{"compound": "Pd12SnBi3", "space_group": "P4/mmm, no. 123", "method": "r2SCAN", "formation enthalpy [eV/atom]": -0.28}
{"compound": "SnAs3", "space_group": "R-3m, no. 166", "method": "r2SCAN", "formation enthalpy [eV/atom]": -0.04}
{"compound": "Ag2SnTe3(112) surface", "space_group": "Cc, no. 9", "method": "r²SCAN+rVV10", "remark": "perhaps lowered by a distortion", "surface energy σ [J m⁻²]": 0.44}
{"compound": "MgCdZn2S4", "space_group": "I-42m", "method": "r²SCAN+rVV10", "volume [Å^3/atom]": 21.4}
{"compound": "Sn2GeSi", "space_group": "I-42d, no. 122", "method": "HSE06", "theoretical electronic band gap [eV]": 0.59}
{"compound": "BeGeN2", "space_group": "Pna21, no. 33", "method": "the study of doping limits (r²SCAN, against HSE06's band edges)", "upper limit of the Fermi level under n-type doping, measured down from the CBM [eV]": 1.94, "E_pin(p-type) − E_VBM [eV]": 1.08, "doping limit (lesser of n-type and p-type) [eV]": 1.08}
{"compound": "Bi3NbO7", "space_group": "C2221, no. 20", "method": "HSE06", "formation enthalpy [eV/atom]": -1.66}
{"compound": "CaFe2O4-type BaGd2O4", "method": "r2SCAN", "equilibrium crystal shape (ECS) elongation": 1.1, "particle flatness (Wulff model)": 1.09, "percentage area of the main crystallographic form in the equilibrium habit [%]": 23, "average surface energy γ_avg of the Wulff particle [J m⁻²]": 1.01, "ΔEf (5 nm particle) [eV/atom]": -3.348, "Wulff shape sphericity Ψ": 0.933}
{"compound": "ScZr2N3(103) surface", "space_group": "Immm, no. 71", "method": "r2SCAN", "surface energy σ [J m⁻²]": 1.57}
{"compound": "Cu3AsS4", "space_group": "Pmn21, no. 31", "method": "the study of doping limits (r²SCAN, against HSE06's band edges)", "upper limit of the Fermi level under n-type doping, measured down from the CBM [eV]": 0.355, "E_pin(p-type) − E_VBM [eV]": -1.14}
{"compound": "InAl2Sb3(010) surface", "space_group": "Cc, no. 9", "method": "r2SCAN", "surface energy σ [J m⁻²]": 0.55}
{"compound": "La4As3Se", "space_group": "I4/mmm", "method": "r²SCAN+rVV10", "formation enthalpy [eV/atom]": -1.99}